Simulation summary

Q: What does r2SCAN meta-GGA give for an O atom (bonded to 2 Ga and 1 Zn; 3.36 Å from the defect) at interstitial H (charge -1; as H on metal; nearest metals Ga at 1.7 Å, Ga at 2.0 Å, Zn at 2.9 Å, Ga at 2.9 Å and Ga at 3.4 Å) in InGaZnO₄ in a low-density amorphous state at 5.53 g/cm³ (remark: such values missed their lab check; a learned potential made the glass; usually not the lowest form at this charge; includes a lasting rearrangement of the glass)?
A: The ¹⁷O quadrupole coupling C_Q (eQV_zz/h) is 4.49 MHz and the η (EFG) is 0.22.